amorphous In-Ga-Zn-O (In:Ga:Zn = 3:2:1), Ga atom (bonded to 4 O; 3.55 Å from the defect) at an O vacancy (charge 0; the missing O was bonded to 1 In, 2 Ga and 1 Zn; nearest metals In at 1.6 Å, Ga at 1.6 Å, Ga at 2.7 Å, Zn at 3.1 Å and Ga at 3.2 Å) / LAK on r2SCAN geometries (remark: such values missed their lab check; a learned potential made the glass; the structure isn't a minimum in HSE06) / ⁷¹Ga quadrupolar coupling constant C_Q: 8.3 MHz
Ga2O3 in the amorphous phase, Ga atom (bonded to 4 O; 3.86 Å from the defect) at interstitial H (charge -1; as H on metal; nearest metals Ga at 1.5 Å, Ga at 2.6 Å, Ga at 3.4 Å, Ga at 3.4 Å and Ga at 3.5 Å) / HSE06 on r2SCAN geometries (remark: such values missed their lab check; a learned potential made the glass; usually not the lowest form at this charge) / ⁷¹Ga quadrupolar coupling constant C_Q: 26.5 MHz
amorphous Ga-Zn-O with Ga:Zn = 5:1, Ga atom (bonded to 4 O; 3.74 Å from the defect) at interstitial H (charge -1; as a hydroxyl; nearest metals Ga at 2.4 Å, Zn at 2.5 Å, Zn at 2.5 Å, Ga at 2.6 Å and Ga at 2.7 Å) / HSE06 on r2SCAN geometries (remark: such values missed their lab check; a learned potential made the glass; metals trap two of the electrons; includes a lasting rearrangement of the glass) / ⁷¹Ga quadrupolar coupling constant C_Q: 10.7 MHz
amorphous Ga-Zn oxide (Ga:Zn = 2:1), Ga atom (bonded to 5 O; 3.85 Å from the defect) at an O vacancy (charge 0; the missing O was bonded to 3 Ga; nearest metals Ga at 1.3 Å, Ga at 1.8 Å, Ga at 2.9 Å, Zn at 3.4 Å and Ga at 3.5 Å) / r2SCAN meta-GGA (remark: such values missed their lab check; a learned potential made the glass; includes a lasting rearrangement of the glass) / ⁷¹Ga quadrupolar coupling constant C_Q: -10.9 MHz / EFG asymmetry parameter η: 0.14
amorphous In-Ga-O with In:Ga = 1:2, Ga atom (bonded to 5 O; 3.99 Å from the defect) at interstitial H (charge +1; as a hydroxyl; nearest metals Ga at 2.4 Å, Ga at 2.4 Å, Ga at 3.0 Å, Ga at 3.1 Å and In at 3.4 Å) / HSE06 on r2SCAN geometries (remark: such values missed their lab check; a learned potential made the glass) / ⁷¹Ga quadrupolar coupling constant C_Q: 8.7 MHz
amorphous Ga-Zn oxide (Ga:Zn = 1:1), Ga atom (bonded to 4 O at 1.81 to 1.88 Å) (the lower in coupling of 2 such), defect-free, quenched sample 7 / r2SCAN meta-GGA (remark: such values missed their lab check; a learned potential made the glass; the sign means little, as η is near 1) / ⁷¹Ga quadrupolar coupling constant C_Q: -9.8 MHz / EFG asymmetry parameter η: 0.92
amorphous In-Ga-Zn-O (In:Ga:Zn = 1:4:1), Ga atom (bonded to 5 O at 1.85 to 2.16 Å), quenched structure 3, no defects / HSE06 on r2SCAN geometries (remark: such values missed their lab check; a learned potential made the glass) / ⁷¹Ga quadrupolar coupling constant C_Q: -13.7 MHz
amorphous In-Ga-Zn-O (In:Ga:Zn = 2:3:1), Ga atom (bonded to 5 O at 1.89 to 2.04 Å), quenched structure 8, no defects / r2SCAN meta-GGA (remark: such values missed their lab check; a learned potential made the glass; the sign means little, as η is near 1) / ⁷¹Ga quadrupolar coupling constant C_Q: -16.5 MHz / EFG asymmetry parameter η: 0.98
amorphous In-Ga-Zn-O (In:Ga:Zn = 3:1:1), Ga atom (bonded to 4 O; 3.25 Å from the defect) at an O vacancy with one H 2.2 Å away (charge -1; as H on metal; the missing O was bonded to 2 In and 1 Zn; the metals nearest to the vacant site are In at 1.6 Å, Zn at 1.7 Å, In at 2.4 Å, Ga at 3.3 Å and In at 3.5 Å) / r2SCAN meta-GGA (remark: such values missed their lab check; a learned potential made the glass; it may ionize in a larger cell; metals trap two of the electrons, and in HSE06 such forms are almost never as stable as charge +1; the sign means little, as η is near 1) / ⁷¹Ga quadrupolar coupling constant C_Q: 22.0 MHz / EFG asymmetry parameter η: 0.98
amorphous In-Ga-O with In:Ga = 2:1, Ga atom (bonded to 6 O; to 5 O without the defect; 3.81 Å from the defect) at interstitial H (charge -1; as H on metal; nearest metals In at 1.7 Å, Ga at 2.6 Å, In at 2.8 Å, In at 3.0 Å and In at 3.4 Å) / HSE06 on r2SCAN geometries (remark: such values missed their lab check; a learned potential made the glass; usually not the lowest form at this charge; includes a lasting rearrangement of the glass) / ⁷¹Ga quadrupolar coupling constant C_Q: -23.0 MHz
amorphous Ga-Zn-O with Ga:Zn = 1:2, Ga atom (bonded to 5 O; 3.76 Å from the defect) at an O vacancy (charge +2; the missing O was bonded to 4 Zn; nearest metals Zn at 1.9 Å, Zn at 2.1 Å, Zn at 2.4 Å, Zn at 3.0 Å and Zn at 3.3 Å) / HSE06 on r2SCAN geometries (remark: such values missed their lab check; a learned potential made the glass) / ⁷¹Ga quadrupolar coupling constant C_Q: 21.5 MHz
amorphous In-Ga-O with In:Ga = 1:5, Ga atom (with a share of the trapped electrons; neighbours O at 1.91, 1.94, 2.09 and 2.25 Å; nearest metal Ga at 2.65 Å; 1.48 Å from the defect) at an O vacancy (charge 0; the missing O was bonded to 3 Ga; nearest metals Ga at 1.5 Å, Ga at 1.6 Å, Ga at 2.1 Å, Ga at 3.3 Å and Ga at 3.4 Å) / LAK on r2SCAN geometries (remark: such values missed their lab check; a learned potential made the glass; the sign means little, as η is near 1) / ⁷¹Ga quadrupolar coupling constant C_Q: -15.5 MHz / EFG asymmetry parameter η: 0.88
amorphous In-Ga-Zn oxide (In:Ga:Zn = 1:2:1), Ga atom (bonded to 4 O; to 5 O without the defect; 2.60 Å from the defect) at an O vacancy (charge +2; the missing O was bonded to 2 Ga and 1 Zn; nearest metals Ga at 1.9 Å, Zn at 2.3 Å, Ga at 2.6 Å, Zn at 3.2 Å and Zn at 3.2 Å) / HSE06 on r2SCAN geometries (remark: such values missed their lab check; a learned potential made the glass; the sign means little, as η is near 1) / ⁷¹Ga quadrupolar coupling constant C_Q: 21.8 MHz
InGaZnO4 in the amorphous phase, Ga atom (bonded to 5 O; 3.92 Å from the defect) at an O vacancy with one H 2.1 Å away (charge -1; as H on metal; the missing O was bonded to 1 Ga and 2 Zn; the metals nearest to the vacant site are Zn at 1.4 Å, Ga at 1.6 Å, Zn at 2.8 Å, Zn at 3.4 Å and Zn at 3.6 Å) / LAK on r2SCAN geometries (remark: such values missed their lab check; a learned potential made the glass; metals trap two of the electrons, and in HSE06 such forms are almost never as stable as charge +1) / ⁷¹Ga quadrupolar coupling constant C_Q: 21.1 MHz
amorphous In-Ga-Zn-O (In:Ga:Zn = 1:3:2), Ga atom (bonded to 4 O; 3.34 Å from the defect) at an O vacancy (charge +2; the missing O was bonded to 2 In and 1 Ga; nearest metals In at 2.2 Å, Ga at 2.8 Å, In at 3.0 Å, Zn at 3.2 Å and Ga at 3.3 Å) / HSE06 on r2SCAN geometries (remark: such values missed their lab check; a learned potential made the glass) / ⁷¹Ga quadrupolar coupling constant C_Q: 14.9 MHz
amorphous In-Ga-Zn-O (In:Ga:Zn = 1:3:6), Ga atom (bonded to 4 O; 3.60 Å from the defect) at an O vacancy (charge 0; the missing O was bonded to 1 Ga and 3 Zn; nearest metals Ga at 1.6 Å, Zn at 1.6 Å, Zn at 2.1 Å, Zn at 2.4 Å and Ga at 3.4 Å) / r2SCAN meta-GGA (remark: such values missed their lab check; a learned potential made the glass) / ⁷¹Ga quadrupolar coupling constant C_Q: 17.7 MHz / EFG asymmetry parameter η: 0.45